First-principles data

- MgZnO2 (Pmc21) with Ge on 12.5% of the Zn sites (2.6×10²¹ cm⁻³), ordered alloy, periodic array of neutral dopants, at the undoped r2SCAN lattice, site symmetry m, no spin-orbit coupling: HSE06 on r2SCAN geometries (remark: not checked against measurements; the host is distorted throughout the cell; another form is close in energy, and other methods may prefer it) computed first moment of the Ge s gap-state energy referenced to the VBM 1.86 eV, computed Ge s gap-state band bottom, measured from the valence-band maximum 1.77 eV, computed top of the germanium s level in the band gap relative to the valence band maximum 1.95 eV, electron filling of the in-gap Ge s impurity band 100 %, Ge-projected weight of the Ge s-derived gap state 32 %